When V_N^{×} in epsilon-dititanium nitride (24-atom cell) is calculated with r2SCAN, the mean outward shift of the defect site's first shell of neighbours is 0.028 Å and the largest shift of a host atom is 0.066 Å.
When a neutral F vacancy (site 3 of 4) in Na5AgF6 (space group P2/m) (24-atom cell) is calculated with PBE, the mean outward shift of the defect site's first shell of neighbours is 0.173 Å and the largest shift of a host atom is 0.229 Å.
When V_S^{×} (site 1 of 3) in ordered W0.5Mo0.5S1.5Te0.5 (space group P3m1, trigonal) (24-atom cell) is calculated with PBE+D3(BJ), the mean outward shift of the defect site's first shell of neighbours is -0.010 Å and the largest shift of a host atom is 0.042 Å.
When V_O^{×} (1-fold site) in tetragonal perovskite lead(II) titanate (30-atom cell) is calculated with PBE, the mean outward shift of the defect site's first shell of neighbours is 0.094 Å and the largest shift of a host atom is 0.094 Å.
We ran PBEsol on V_Sc^{×} in YSc (space group P-6m2, hexagonal) (under -2.4% of biaxial strain in the (0001) plane, 36-atom cell) and found that its mean outward shift of the defect site's first shell of neighbours is 0.020 Å and its largest shift of a host atom is 0.065 Å.
We ran PBE+D3(BJ) on V_S^{×} in ordered In0.5Ga0.5S0.25Se0.75 (space group P3m1, trigonal) (32-atom cell) and found that its mean outward shift of the defect site's first shell of neighbours is -0.068 Å and its largest shift of a host atom is 0.078 Å.
We ran PBEsol on a neutral In vacancy (site 2 of 4) in In7P5As2 (space group P1) (28-atom cell) and found that its mean outward shift of the defect site's first shell of neighbours is -0.394 Å and its largest shift of a host atom is 0.550 Å.
When a neutral H vacancy (1-fold site) in CsH2PO4 (space group P21/m) (32-atom cell) is calculated with PBEsol, the mean outward shift of the defect site's first shell of neighbours is 0.137 Å and the largest shift of a host atom is 0.226 Å.
When V_Si^{×} (site 6 of 9) in Si9C (space group R3m, rhombohedral) (40-atom cell) is calculated with PBEsol, the mean outward shift of the defect site's first shell of neighbours is -0.359 Å and the largest shift of a host atom is 0.917 Å.
We ran PBEsol on P_Ga^{×} in ordered Ga0.5Al0.5P0.5Sb0.5 (space group P3m1, trigonal) (36-atom cell) and found that its mean outward shift of the defect site's first shell of neighbours is 0.020 Å and its largest shift of a host atom is 0.130 Å.
When V_Ga^{×} in beta-NiGa (32-atom cell) is calculated with PBE, the mean outward shift of the defect site's first shell of neighbours is 0.027 Å and the largest shift of a host atom is 0.083 Å.
When V_Zn^{×} in ordered Mg0.5Cd0.25Zn0.25O (space group Cm, monoclinic) (32-atom cell) is calculated with r2SCAN, the mean outward shift of the defect site's first shell of neighbours is 0.273 Å and the largest shift of a host atom is 0.496 Å.
When V_Cd^{×} in ordered Cd0.5Zn0.5O (space group P3m1, trigonal) (36-atom cell) is calculated with PBE, the mean outward shift of the defect site's first shell of neighbours is 0.072 Å and the largest shift of a host atom is 0.278 Å.
We ran PBEsol on Sb_Mg^{×} (10-fold site) in Mg4AlSb (space group R-3m, rhombohedral) (24-atom cell) and found that its mean outward shift of the defect site's first shell of neighbours is 0.020 Å and its largest shift of a host atom is 0.117 Å.
We ran PBE on V_Zn^{×} (site 1 of 2) in CdHgZnS3 (space group P3m1, trigonal) (36-atom cell) and found that its mean outward shift of the defect site's first shell of neighbours is 0.137 Å and its largest shift of a host atom is 0.265 Å.
When a neutral N vacancy in TiHf3C3N (space group R3m) (32-atom cell) is calculated with PBE, the mean outward shift of the defect site's first shell of neighbours is 0.038 Å and the largest shift of a host atom is 0.040 Å.
We ran PBEsol on Pd_Ni^{×} (next to 5 Ni and 7 Pd) in PdNi (space group C2/m, monoclinic) (24-atom cell) and found that its mean outward shift of the defect site's first shell of neighbours is 0.044 Å and its largest shift of a host atom is 0.097 Å.
When V_Cu^{×} (4-fold site) in Cu2O (red copper oxide) (space group R-3m, rhombohedral) (24-atom cell) is calculated with PBEsol, the mean outward shift of the defect site's first shell of neighbours is -0.004 Å and the largest shift of a host atom is 0.074 Å.
We ran PBEsol on a neutral Sn vacancy (next to 6 Au) in AuCuSn2 (space group P-6m2) (32-atom cell) and found that its mean outward shift of the defect site's first shell of neighbours is 0.030 Å and its largest shift of a host atom is 0.112 Å.
We ran PBEsol on V_Ni^{×} in MnFePtNi (space group P4mm, tetragonal) (32-atom cell) and found that its mean outward shift of the defect site's first shell of neighbours is -0.021 Å and its largest shift of a host atom is 0.103 Å.
We ran PBE on Ga_Al^{×} (site 2 of 4) in GaAl2AsSb2 (space group Pm, monoclinic) (24-atom cell) and found that its mean outward shift of the defect site's first shell of neighbours is 0.000 Å and its largest shift of a host atom is 0.007 Å.
When Zn_Cu^{×} (site 3 of 3) in CuZnO2 (space group P3m1, trigonal) (48-atom cell) is calculated with r2SCAN, the mean outward shift of the defect site's first shell of neighbours is 0.017 Å and the largest shift of a host atom is 0.051 Å.
We ran PBE on a neutral Ga vacancy (next to 3 As and 1 P) in Ga4N2PAs (space group P3m1) (32-atom cell) and found that its mean outward shift of the defect site's first shell of neighbours is -0.329 Å and its largest shift of a host atom is 0.390 Å.
We ran PBE on V_N^{×} (next to 4 Nb and 2 Ti) in Ti3NbN4 (space group P4/mmm, tetragonal) (32-atom cell) and found that its mean outward shift of the defect site's first shell of neighbours is -0.024 Å and its largest shift of a host atom is 0.045 Å.